compound  symmetry  theory  result
Tl2PtBrCl5  No. 107  r2SCAN+rVV10  hole effective mass in the ab plane 1.4 m0; mh* along c 3.6 m0
Ho3NSe3  No. 15  r²SCAN  average Bader volume per Ho atom 15.7 Å3; average Bader volume per N atom 18.7 Å3; average Bader volume per Se atom 33.7 Å3
Gd2AsCl2  P-3m1  r2SCAN+rVV10  Gd-5d N(EF) per eV per Gd atom 0.56; Gd-4f N(EF) per eV per Gd atom 0.097; As-4s N(EF) per eV per As atom 0.00; As-4p N(EF) per eV per As atom 0.051; Cl-3p N(EF) per eV per Cl atom 0.038
C2H8ClN5O  No. 2  r2SCAN+rVV10  shear modulus 6.6 GPa; elastic modulus (E) 17.8 GPa; Poisson's coefficient ν 0.34; crystal density 1.63 g cm⁻³; incompressibility K 16.6 GPa; universal anisotropy index (5G_V/GR + KV/KR − 6) 11
Mg7Ag2  No. 164  r²SCAN  R at λ = 450 nm 86 %; R at λ = 550 nm 84 %; R at λ = 633 nm 84 %; R at λ = 650 nm 84 %
Nb6RhAl  Pm-3  r²SCAN  interband imaginary permittivity ε″ at 0.5 eV 120; interband imaginary permittivity ε″ at 0.75 eV 71; interband imaginary permittivity ε″ at 1 eV 69; interband imaginary permittivity ε″ at 1.25 eV 64; interband imaginary permittivity ε″ at 1.5 eV 55; interband imaginary permittivity ε″ at 2 eV 31
Ag6IrCl12  No. 148  r2SCAN+rVV10  Bader partial charge averaged over Ag sites 0.73 e; Bader partial charge averaged over Ir sites 1.17 e; Bader partial charge averaged over Cl sites -0.46 e
LiMgInMo3O12  No. 2  HSE06  calculated Eg 4.78 eV
Mg3VNi2  No. 227  r²SCAN  net magnetization 0.00 μB/atom
Cs3TlF6  I4/mmm  r²SCAN  EFG Vzz (Tl) 18.8 ×10²¹ V/m²; Tl quadrupolar asymmetry parameter ηQ 0.00
ZnCrTeO6  No. 163  r²SCAN  shear modulus 61.5 GPa; elastic modulus (E) 162 GPa; Poisson's coefficient ν 0.31; crystal density 5.82 g cm⁻³; incompressibility K 136 GPa; universal anisotropy index (5G_V/GR + KV/KR − 6) 1.1
Sc2Ru3Ga5  C2/c  r²SCAN  average Bader volume per Sc atom 11.3 Å3; average Bader volume per Ru atom 19.9 Å3; average Bader volume per Ga atom 15.5 Å3
RbKBiO3  No. 15  HSE06  calculated Eg 0.00 eV
Ti5Pd6Sn  No. 71  r²SCAN  electron occupation of the 5p subshell per tin atom 3.0; tin 5p band centre (filled states only, Fermi level at zero) -3.73 eV
Cs3Pm3PaS8  R-3m  r2SCAN+rVV10  electron occupation of the 3p subshell per sulfur atom 4.8; band center ε_3p − E_VBM of occupied S states -3.39 eV
Ca8AuBi5  No. 82  r2SCAN+rVV10  mean atomic volume 31.0 Å3/atom
NbNi2Te2Se  P21/m  r2SCAN+rVV10  ε′(633 nm) 8.3; ε″(633 nm) 15
Sc5PtCu4  No. 123  r²SCAN  interband imaginary permittivity ε″ at 0.5 eV 65; interband imaginary permittivity ε″ at 0.75 eV 26; interband imaginary permittivity ε″ at 1 eV 15; interband imaginary permittivity ε″ at 1.25 eV 8.6; interband imaginary permittivity ε″ at 1.5 eV 6.9; interband imaginary permittivity ε″ at 2 eV 6.5
C13H13ClN2O  No. 2  r2SCAN+rVV10  energy separation between the two highest valence bands 0.07 eV
C9H5Cl3N2O  No. 14  r2SCAN+rVV10  electron occupation of the 2p subshell per carbon atom 2.6; band center ε_2p − E_VBM of occupied C states -4.85 eV; electron occupation of the 1s subshell per hydrogen atom 0.7; band center ε_1s − E_VBM of occupied H states -5.47 eV; electron occupation of the 2p subshell per oxygen atom 4.1; band center ε_2p − E_VBM of occupied O states -5.63 eV
Mg5PdSn  No. 123  r²SCAN  wavelength of the dip in R(λ) 630 nm; reflectance at the dip 49 %
K3ScCl6  No. 14  r2SCAN+rVV10 shifted to the HSE06 gap  refractive index (589 nm, nearly ⊥ ab plane) 1.69; n (E ∥ b, λ = 589 nm) 1.69; refractive index for 589 nm light polarised at an angle of 4° to the a-axis 1.70
AgBiCr4O14  No. 79  r²SCAN  energy separation between the two highest valence bands 0.10 eV
Y3Ir2PtSn3  No. 189  r²SCAN  bulk modulus B0 124 GPa